## Ru2Si (space group Pnma), Ru-Si divacancy
r2SCAN results
remark: not checked against measurements; its lowest form is 2 × Ru vacancy plus Ru on Si's site; a lower path may exist; uses lower magnetic states in which it wasn't relaxed
activation volume of migration along the b axis: -0.4 Å^3
effective attempt frequency ν* from the Vineyard formula, b direction: 390 THz
absolute value of the imaginary vibrational frequency of the transition state for the hop along b: 2.6 THz

## atomic helium (one atom) on freestanding 1L 1H-MoS₂ with one vacancy in the top S sublayer, in its physisorption well on the upper side
r2SCAN+rVV10 results
height above the sheet's mid-plane: 3.95 Å
off-center distance from the middle of the defect, parallel to the surface: 0.01 Å
He Bader charge: -0.01 e
minimum He(guest)–Mo(sheet) distance: 4.32 Å
minimum He(guest)–S(sheet) distance: 3.85 Å
maximum atomic displacement in the sheet: 0.00 Å

## NiAl (space group #221), step (edge ∥ [010]) on the (100) surface (Al termination), unreconstructed single-layer step, vicinal (301) surface, terrace width 8.6 Å, most stable edge termination in PBEsol at mid-range chemical potentials, lowest-coordinated atom 8-fold Al, deficit of 0.5 Al atoms per period relative to bulk plus terraces
r2SCAN+rVV10 on rescaled PBEsol geometries results
remark: such dipoles came out smaller than the few measured ones
step-induced dipole moment μ per edge repeat (μ > 0 lowers the work function): -0.181 D

## a-SiO₂ functionalized with OH at 4.1 groups/nm², N atom (in C4H13N2Si; bonded to 2 C and Si; accepting an H bond from O) of the adsorbed product of the step O-H* + SiH(NMe2)3 → O-SiH(NMe2)2* + HNMe2, θ = 0.69 nm⁻²
r2SCAN ΔSCF on r2SCAN+rVV10 geometries results
remark: not checked against measurements; one small patch, and a learned potential made the glass; the surface is metastable, as it has a lower form; the product may have lower forms
shift in nitrogen 1s binding energy from that of nitrogen bonded to 2 C and Si in tris(dimethylamino)silane vapour: 0.87 eV
N 1s core-level shift in the initial-state approximation, referenced to N bonded to 2 C and Si in gaseous HSi(NMe2)3: 1.52 eV
final-state (screening) part of the N 1s shift (relative to N bonded to 2 C and Si in gaseous SiH(NMe2)3): -0.65 eV